DFT results

compound  case  method  shortest adsorbate-surface W(ads)···S(surf) contact (non-bonded) [Å]  largest Δr(W–F) upon adsorption [Å]
WF6 adsorbed on zinc-blende ZnS(110), with one H2S for each top Zn, a third of them split into SH and H  molecular adsorbate, areal density 0.82 nm⁻²  r2SCAN+rVV10  4.20  0.017